Simulation summary

Calculations on Yb3Ga5O12 [Ia-3d] with DFT-HSE06 (remark: the magnetic order is undecided) yield a net magnetization of 0.00 Bohr magnetons per atom.
With PBE0, we obtain for CaTi2F10 [C2/m] a net magnetization of 0.00 Bohr magnetons per atom.
With DFT-r2SCAN, we obtain for Zr2CdIn [P4/mmm] a net magnetization of 0.00 Bohr magnetons per atom.
Calculations on ZrTa2C2 [P-3m1] with DFT-r2SCAN yield a net magnetization of 0.00 Bohr magnetons per atom.
With r2SCAN+rVV10, we obtain for L10 TiGa [P4/mmm] a net magnetization of 0.00 Bohr magnetons per atom.
With r2SCAN+rVV10, we obtain for W2AlSi3 [P4mm] a net magnetization of 0.00 Bohr magnetons per atom.
With DFT-r2SCAN, we obtain for Zr5Hg3 [I4/mcm] a net magnetization of 0.40 Bohr magnetons per atom.
Calculations on CsRuS2 [C2/c] with DFT-r2SCAN yield a net magnetization of 0.00 Bohr magnetons per atom.
With r2SCAN+U, we obtain for SrCoRuO5 [C2/c] a net magnetization of 0.12 Bohr magnetons per atom.
Calculations on Ba7SrSn8O16 [P1] with r2SCANh yield a net magnetization of 0.00 Bohr magnetons per atom.
Calculations on Ba2Cu2HfS5 [C2/m] with DFT-r2SCAN yield a net magnetization of 0.00 Bohr magnetons per atom.
Calculations on TbAgAs2 [Pnma] with r2SCAN+rVV10 (remark: 4f moments left out) yield a net magnetization of 0.00 Bohr magnetons per atom.
Calculations on Mg2Sn2SbP3 [C2] with r2SCAN+rVV10 yield a net magnetization of 0.00 Bohr magnetons per atom.
Calculations on Mg2Ni2Ta2O9 [P-3c1] with r2SCAN+U+rVV10 yield a net magnetization of 0.00 Bohr magnetons per atom.
With DFT-r2SCAN, we obtain for Ba3Co10O17 [R-3m] a net magnetization of 0.00 Bohr magnetons per atom.
With r2SCAN+rVV10, we obtain for gamma-Ca2SiO4 [Pnma] a net magnetization of 0.00 Bohr magnetons per atom.
Calculations on SrSn2O3 [Pcca] with optB86b-vdW yield a net magnetization of 0.00 Bohr magnetons per atom.
Calculations on tetragonal NbRu with DFT-r2SCAN yield a net magnetization of 0.21 Bohr magnetons per atom.
With DFT-r2SCAN, we obtain for Ca2RuGe2 [C2/m] a net magnetization of 0.00 Bohr magnetons per atom.
With DFT-r2SCAN, we obtain for Ta4W5 [I4/mmm] a net magnetization of 0.00 Bohr magnetons per atom.
Calculations on AgAu(CN)4 [P2/c] with DFT-r2SCAN yield a net magnetization of 0.00 Bohr magnetons per atom.
Calculations on YMgIr [Pnma] with DFT-r2SCAN yield a net magnetization of 0.00 Bohr magnetons per atom.
With DFT-r2SCAN, we obtain for Pr4Cu3Bi8 [P-42m] (remark: 4f moments left out) a net magnetization of 0.00 Bohr magnetons per atom.
With DFT-r2SCAN, we obtain for Ba3Ru2O8 [C2/m] (remark: the magnetic order is undecided) a net magnetization of 0.00 Bohr magnetons per atom.